DFT results

Crystal; System; Functional; Remark; Result
gas-phase reaction CH3CH2OH + SiF(OSiH3)3 → HF + Si(OSiH3)3(OCH2CH3); "second reactant: a molecular model of a fluoride; surface modeled: silica"; PW6B95-D3(BJ)//ωB97X-D3(BJ); not checked against measurements; ΔH of reaction at 298 K 33.8 kJ/mol
reaction RhCl(CO)2(g) + SiH2Cl2(g) → Rh(SiHCl2)(CO)2(g) + HCl(g); -; ωB97M-V//ωB97X-D3(BJ); not checked against measurements; "ΔH of reaction at 298 K 6.5 kJ/mol; reaction Gibbs free energy (T = 100 °C, p = 1 bar) 14.8 kJ/mol; reaction Gibbs free energy (T = 200 °C, p = 1 bar) 17.5 kJ/mol; reaction Gibbs free energy (T = 300 °C, p = 1 bar) 20.0 kJ/mol; reaction Gibbs free energy (T = 400 °C, p = 1 bar) 22.5 kJ/mol"
gas-phase reaction GeMe4 + H2S → GeMe3(SH) + CH4; -; CCSD(T)//PBE0-D3(BJ); not checked against measurements; enthalpy change of the reaction at 298 K -67.5 kJ/mol
the gas-phase reaction SeH(NEtMe) → Se + HNEtMe; -; ωB97M-V//PBE0-D3(BJ); not checked against measurements; "enthalpy change of the reaction at 298 K 119.2 kJ/mol; ΔG_rxn at 298 K and 1 bar 80 kJ/mol; ΔG_rxn at 500 K and 1 bar 54 kJ/mol; ΔG_rxn at 700 K and 1 bar 28 kJ/mol"
gas-phase reaction W(OEt)5 → W(OH)(OEt)4 + C2H4; -; ωB97M-V//PBE0-D3(BJ); not checked against measurements; "enthalpy change of the reaction at 298 K 60.4 kJ/mol; ΔG_rxn at 298 K and 1 bar 13 kJ/mol; ΔG_rxn at 500 K and 1 bar -21 kJ/mol; ΔG_rxn at 700 K and 1 bar -55 kJ/mol"
gas-phase conversion of Ru(trimethylenemethane)(CO)2 to RuH(SiH3)(trimethylenemethane)(CO)2 by oxidative addition of SiH4; tmm: trimethylenemethane; PBE0-D3(BJ)//ωB97X-D3(BJ); "the same calculation in ωB97M-V missed its lab check on transition metals' reaction enthalpies; a species has a lower, rearranged form; the bond is only partly broken in the product"; ΔH of reaction at 298 K -106.5 kJ/mol
the gas-phase reaction H2O + Si(OCH3)(OSiH3)3 → CH3OH + Si(OH)(OSiH3)3; "second reactant: a molecular model of a methoxy group; surface modeled: silica"; r2SCAN-D4//ωB97X-D3(BJ); not checked against measurements; ΔH of reaction at 298 K 4.7 kJ/mol
the gas-phase reaction SnH3(NEt2) → SnH2 + HNEt2; -; ωB97M(2)//PBE0-D3(BJ); not checked against measurements; enthalpy change of the reaction at 298 K 66.6 kJ/mol
gas-phase reaction AlH(CH3)Br → Al(CH3) + HBr; -; optB88-vdW//PBE0-D3(BJ); the same calculation in ωB97M-V missed its lab check; molar reaction enthalpy at 298 K 262.5 kJ/mol
gas-phase ligand-exchange reaction MoI4 + AlCl3 → MoClI3 + AlCl2I; -; PW6B95-D3(BJ)//ωB97X-D3(BJ); not checked against measurements; ΔH of reaction at 298 K 22.2 kJ/mol
gas-phase reaction RuH2(CO)4 + NH3 → RuH(NH2)(CO)4 + H2; -; PBE0-D3(BJ); not checked against measurements; "enthalpy change of the reaction at 298 K 102.7 kJ/mol; ΔS_rxn at 298 K and 1 bar -18 J/(mol K)"
gas-phase reaction Ge(NEt2)4 + H2S → Ge(NEt2)3(SH) + HNEt2; -; r2SCAN-D4//PBE0-D3(BJ); not checked against measurements; enthalpy change of the reaction at 298 K -47.4 kJ/mol